Simulation summary

compound  space group  case  method  remark  result  expt.
barium metaniobate (010) surface  C2/m  thickness t = 7.8 Å  r²SCAN  -  ionization potential (IP) 6.40 eV  -
wurtzite mercury selenide  P6_3mc  -  PET-OMAD-S+D3(BJ) (machine-learned potential)  -  bulk modulus B 55 GPa  HgSe (zincblende, F-43m): bulk modulus = 51.7 GPa
Sc3CAs (100) surface  Cmcm  thickness t = 7.1 Å  vdW-DF2  doubtful: it includes the strain energy of another functional's geometry  surface energy per unit area 1.51 J m⁻²  -
Ca2NiN2  I4/mmm  -  r2SCAN+rVV10  -  largest atomic spin magnetic moment 1.121 μB  -
CrTiTaC3  Cm  -  LDA  -  D(E) averaged from about 0.4 eV below to about 0.4 eV above EF 0.399 states/eV per atom; spin polarization near the Fermi level 1.40 %; largest atomic spin magnetic moment 0.879 μB  -
CdHg2SSe2 (100) surface  Cmc2_1  thickness t = 19.2 Å  vdW-DF2  -  computed band-gap energy 0.31 eV  -
SrMg2Ir2  -  film with its surfaces parallel to the (100) planes, roughly 11 angstroms thick, using the ordered phase's crystallographic axes, outermost iridium atoms replaced by ruthenium  HISS  -  computed band-gap energy 0.00 eV  -
Ta4VMo  -  film with its surfaces parallel to the (110) planes, thickness of about 9 Å, with substitution of the outermost V by Ti  TM  -  computed band-gap energy 0.00 eV  -
PbSnS3  Pnma  Al substituting for Sn, 1 in 8  rVV10  -  ΔE_sub -0.83 eV  -
MgZrPdAg (110) surface  F-43m  thickness t = 18.6 Å  r²SCAN  -  work function φ 3.84 eV  -
ZrRuSb  F-43m  Pb substituting for Sb, 25% Pb  PBEsol  -  D(E) averaged from about 0.4 eV below to about 0.4 eV above EF 1.137 states/eV per atom  -
Sc3Au2Al2Zn2  Cm  -  MACE-MPA-0 (machine-learned potential)  -  bulk modulus B 83 GPa  -
Pd2NiAu (110) surface  P4/mmm  thickness t = 3.9 Å  PBEsol+SOC  -  work function φ 5.29 eV  -
Zn2In2S5  R3m  substitutional selenium impurity at the sulfur site (Se_S) (next to 1 Zn), substitution level 1/20  rVV10  -  computed energy separation between the highest filled and lowest empty states 0.000 eV  -
VMo2RuCN  Imm2  -  r²SCAN  -  density 8.817 g/cm^3; mean NN distance 2.055 Å; mean nearest-neighbour (NN) distance of molybdenum for a coordination number of 3 2.093 Å; mean nearest-neighbour (NN) distance of vanadium for a coordination number of 3 2.061 Å  -
Sc3SiS2  C2/m  -  r²SCAN  -  length of lattice vector a 6.485 Å; unit-cell edge length b 11.32 Å; lattice parameter c 3.739 Å  -
In2SeS  -  neutral indium vacancy defect (Vac_In) (next to 1 In, 2 S and 1 Se) in a sheet, periodic cell with 32 atoms  HISS  -  computed largest spacing between adjacent energy levels near the Fermi level 2.335 eV; total spin magnetic moment of the cell 1 μB; largest atomic spin magnetic moment 0.333 μB  -
SnGe11  Pmm2  neutral Ge vacancy (site 3 of 7), 24-atom cell  GFN1-xTB (tight binding)  -  D(E) averaged from about 0.4 eV below to about 0.4 eV above EF 0.337 states/eV per atom  -
LiLa4Ti3O12  P-1  -  r2SCAN-L  -  D(E) averaged from about 0.4 eV below to about 0.4 eV above EF 0.225 states/eV per atom; spin polarization near the Fermi level 48.25 %; largest atomic spin magnetic moment 0.444 μB  -
Pt4B (0001) surface  R-3m  thickness t = 21.0 Å  vdW-DF3-opt2  -  D(E) averaged from about 0.2 eV below to about 0.2 eV above EF 0.720 states/eV per atom  -
Zr3Nb3C2N4  P4mm  substitutional lead impurity at the niobium site (Pb_Nb) (site 1 of 3), substitution level 1/12  r²SCAN  -  D(E) averaged from about 0.4 eV below to about 0.4 eV above EF 0.328 states/eV per atom  -
BaPdSb2  P2_1/m  neutral palladium vacancy defect (Vac_Pd), supercell size: 32 atoms, reference: pure elements  r²SCAN  -  defect formation enthalpy ΔHf 1.37 eV  -
Hf4SiN2  Cmcm  neutral silicon vacancy defect (Vac_Si), periodic cell with 42 atoms  HSE06  -  D(E) averaged from about 0.4 eV below to about 0.4 eV above EF 0.298 states/eV per atom  -
UCo (110) surface  I2_13  thickness t = 13.2 Å  PBEsol  -  work function φ 3.49 eV  -